Al$_7$Mg$_{12}$Ca$_2$ (P$\bar{3}$) by DFT (r2SCAN) -> average atomic basin volume of calcium from Bader analysis 15.3 Å3, average atomic basin volume of magnesium from Bader analysis 8.6 Å3, average atomic basin volume of aluminum from Bader analysis 45.7 Å3
MnO2 (Pbcn) by r2SCAN+U -> first-order pressure coefficient of the electronic gap 1.8 meV/GPa, computed derivative of the band gap with respect to ln V -0.42 eV, computed dE_g^dir/d ln V -0.70 eV, logarithmic derivative of the magnetic moment with respect to volume 0.57, K 227 GPa; vs observed: MnO2 (pyrolusite, P42/mnm): bulk modulus 260 GPa (isothermal)
Pb$_2$Ca$_6$NF (Fm$\bar{3}$m) by DFT (r2SCAN) -> distance to the convex hull 0.0 meV per atom, atomization energy per atom 3.78 eV atom⁻¹, density 4.81 g/cm^3, DFT+SOC formation energy -1.409 eV atom⁻¹
GaMnF$_5$ (Immm) by r2SCAN+U -> average Mn Bader charge 1.69 e, average Ga Bader charge 2.24 e, average F Bader charge -0.79 e
Mg$_2$NiH$_4$ (dimagnesium nickel tetrahydride) (C2/c) by DFT (r2SCAN) -> formation enthalpy -0.3 eV atom⁻¹
Sc2MgNb (Cmmm) by DFT (r2SCAN) -> N(E$_F$) 0.98 per eV per atom
Sr$_2$TiO$_9$As$_2$ (Cc) by DFT (r2SCAN) -> Ti 3d electron count per atom (filled states) 1.9, occupied Ti 3d band center relative to the valence band maximum -2.82 eV, As 4s electron count per atom (filled states) 0.5, occupied As 4s band center relative to the valence band maximum -8.02 eV, As 4p electron count per atom (filled states) 1.2, occupied As 4p band center relative to the valence band maximum -4.45 eV
ScZrAu2Zn2 (P-3m1) by DFT (r2SCAN) -> shortest Au–Zn bond length 2.60 Å, shortest Zr–Au bond length 3.00 Å, shortest Sc–Zn bond length 3.01 Å
InZn$_2$CsCl$_8$ (R$\bar{3}$) by r2SCAN+rVV10 shifted to the HSE06 gap -> ordinary refractive index at 589 nm 1.82, refractive index for 589 nm light polarised parallel to the c-axis 1.83
AuMg$_2$Ba (Cmcm) by DFT (r2SCAN) -> imaginary part of the interband dielectric function at 0.5 eV 70, imaginary part of the interband dielectric function at 0.75 eV 44, imaginary part of the interband dielectric function at 1 eV 27, imaginary part of the interband dielectric function at 1.25 eV 19, imaginary part of the interband dielectric function at 1.5 eV 19, imaginary part of the interband dielectric function at 2 eV 13
ScMn$_3$Mg$_2$S$_8$ (C2/m) by DFT (r2SCAN) -> resistivity × MFP, worst axis 156 ×10⁻¹⁶ Ω m², spin polarization of the current 16 %
CoLi$_5$N$_2$Br (P4/mmm) by DFT (r2SCAN) -> shortest Co–N bond length 1.77 Å, shortest Li–N bond length 2.04 Å, shortest Li–Br bond length 2.84 Å
NiPd3O6 (Cmmm) by r2SCAN+U -> c-axis hole mass m$_h$,c 0.51 m_0, a-axis hole mass m$_h$,a 15 m_0, hole effective mass along the b axis 18 m_0
Rh$_3$Cr$_2$ (I4/mmm) by DFT (r2SCAN) -> 3d-projected local density of states at the Fermi level per eV per chromium atom 0.83, 4d-projected local density of states at the Fermi level per eV per rhodium atom 0.91
Zn$_{11}$HfMg (C2/m) by DFT (r2SCAN) -> Hf 5d electron count per atom (filled states) 4.0, occupied Hf 5d band center relative to the Fermi level -2.02 eV, Zn 3d electron count per atom (filled states) 10, occupied Zn 3d band center relative to the Fermi level -7.95 eV
Sc$_2$CaTe$_4$ (Imma) by r2SCAN+rVV10 -> stiffness matrix element C$_{11}$ 82.4 GPa, stiffness matrix element C$_{12}$ 31.0 GPa, stiffness matrix element C$_{13}$ 14.3 GPa, stiffness matrix element C$_{22}$ 68.0 GPa, stiffness matrix element C$_{23}$ 15.3 GPa, stiffness matrix element C$_{33}$ 104 GPa
Al$_3$Pd$_4$La$_2$Ge (P$\bar{4}$m2) by DFT (r2SCAN) -> N(E$_F$) 0.61 per eV per atom
AuZrHf$_2$ (P4/mmm) by DFT (r2SCAN) -> Hf 5d electron count per atom (filled states) 3.0, occupied Hf 5d band center relative to the Fermi level -1.85 eV, Zr 4d electron count per atom (filled states) 3.2, occupied Zr 4d band center relative to the Fermi level -1.48 eV, Au 5d electron count per atom (filled states) 9.5, occupied Au 5d band center relative to the Fermi level -5.47 eV
CrTiIrO6 (P42nm) by r2SCAN+U -> absolute local spin moment on Cr including SOC 2.25 Bohr magnetons, absolute local spin moment on Ir including SOC 0.60 Bohr magnetons, total spin mag. moment incl. SO coupling 1.22 μB per formula unit
IrRhMg$_4$Ge$_2$ (P$\bar{6}$m2) by DFT (r2SCAN) -> 4d-projected local density of states at the Fermi level per eV per rhodium atom 0.33, 5d-projected local density of states at the Fermi level per eV per iridium atom 0.30, 4s-projected local density of states at the Fermi level per eV per germanium atom 0.034, 4p-projected local density of states at the Fermi level per eV per germanium atom 0.35
LaAgZnGe2 (I-4m2) by DFT (r2SCAN) -> 5d-projected local density of states at the Fermi level per eV per lanthanum atom 0.93, 4f-projected local density of states at the Fermi level per eV per lanthanum atom 0.18, 4d-projected local density of states at the Fermi level per eV per silver atom 0.098, 3d-projected local density of states at the Fermi level per eV per zinc atom 0.013, 4s-projected local density of states at the Fermi level per eV per germanium atom 0.099, 4p-projected local density of states at the Fermi level per eV per germanium atom 0.32
Ca8Pd2In (C2/m) by DFT (r2SCAN) -> imaginary part of the interband dielectric function at 0.5 eV 62, imaginary part of the interband dielectric function at 0.75 eV 45, imaginary part of the interband dielectric function at 1 eV 36, imaginary part of the interband dielectric function at 1.25 eV 24, imaginary part of the interband dielectric function at 1.5 eV 18, imaginary part of the interband dielectric function at 2 eV 8.4
ScBiLaO$_2$ (Cmcm) by DFT (r2SCAN) -> 5d-projected local density of states at the Fermi level per eV per lanthanum atom 0.077, 4f-projected local density of states at the Fermi level per eV per lanthanum atom 0.029, 6s-projected local density of states at the Fermi level per eV per bismuth atom 0.013, 6p-projected local density of states at the Fermi level per eV per bismuth atom 0.45, 3d-projected local density of states at the Fermi level per eV per scandium atom 0.049, 2p-projected local density of states at the Fermi level per eV per oxygen atom 0.010
Ti$_2$ZrMgN (P4/mmm) by DFT (r2SCAN) -> resistivity × MFP, worst axis 17.7 ×10⁻¹⁶ Ω m²